First-principles data

Compound	Space group	Method	Result
C3H9AlCl3P	P2_1/m	r2SCAN+rVV10	Cl 3p orbital occupancy per atom 5.5; occupied Cl 3p band center relative to the valence band maximum -1.38 eV
Cs5SbSe4Br2	Amm2	r2SCAN+rVV10	convex hull distance ΔE_hull 75 meV atom⁻¹; cohesive energy per atom 3.04 eV per atom; density ρ 3.92 g cm⁻³; formation energy per atom including spin-orbit coupling -1.334 eV per atom
Ba6Sb2PI3	C2/m	r2SCAN+rVV10	convex hull distance ΔE_hull 6 meV atom⁻¹; cohesive energy per atom 3.92 eV per atom; density ρ 4.71 g cm⁻³; formation energy per atom including spin-orbit coupling -1.672 eV per atom
ErBiGeO5	Pbca	DFT-r2SCAN	Er 5d orbital occupancy per atom 1.1; occupied Er 5d band center relative to the valence band maximum -2.75 eV; Bi 6s orbital occupancy per atom 1.7; occupied Bi 6s band center relative to the valence band maximum -7.73 eV; Bi 6p orbital occupancy per atom 1.4; occupied Bi 6p band center relative to the valence band maximum -3.17 eV
LaAu4Al4	P42/nmc	DFT-r2SCAN	density of states at the Fermi level with spin-orbit coupling 0.37 per eV per atom
Fe9ZnGe2	I4/mmm	DFT-r2SCAN	slope of ln(magnetic moment) vs. ln(volume) 0.75; bulk modulus under hydrostatic loading 155 GPa
PbGe2Br6	C2/m	r2SCAN+rVV10 shifted to the HSE06 gap	refractive index at 589 nm in a direction 40° from the a axis 2.40; n(589 nm) at 50° from c 2.50; b-axis refractive index at 589 nm 2.51
Sc2GaGe	P21/m	DFT-r2SCAN	unscreened Drude ħω_p 3.59 eV; minimum unscreened plasma energy over polarizations 2.27 eV; lowest volume plasmon energy Ep 15.15 eV; percentage of solar radiation absorbed by an opaque slab 52 %; daylight transmittance of a 10 nm film 29 %; hyperbolic window width 0.00 eV
PbInSeI	R3m	r2SCAN+rVV10	mean atomic volume 34.2 Å³/atom
Ba3ZnTe2O9	P-3m1	DFT-r2SCAN	mean atomic volume 14.4 Å³/atom
TiCuSiP	P4/nmm	DFT-r2SCAN	DOS at the Fermi level 0.22 per eV per atom
AgBi	P2_1/m	r2SCAN+rVV10	Ag 4d orbital occupancy per atom 9.8; occupied Ag 4d band centre relative to EF -5.12 eV; Bi 6s orbital occupancy per atom 1.9; occupied Bi 6s band centre relative to EF -10.97 eV; Bi 6p orbital occupancy per atom 3.4; occupied Bi 6p band centre relative to EF -2.93 eV
BiGa2Se4	P4/nnc	DFT-r2SCAN	Eg (r2SCAN, no SOC) 2.35 eV
Sc4Cu3Ag	P4/mmm	DFT-r2SCAN	unscreened Drude ħω_p 5.06 eV; minimum unscreened plasma energy over polarizations 4.92 eV; lowest volume plasmon energy Ep 12.45 eV; −Re(ε)/Im(ε) at a wavelength of 633 nm 0.45; percentage of solar radiation absorbed by an opaque slab 40 %; daylight transmittance of a 10 nm film 53 %
LaRuGeSi	P2_1/m	DFT-r2SCAN	bulk modulus K 119 GPa
Ru3Pt	P-6m2	DFT-r2SCAN	C_abs/V of a small sphere in water (400–700 nm) 6.0 μm²/μm³; C_abs/V of a small sphere in water (700–1350 nm) 2.4 μm²/μm³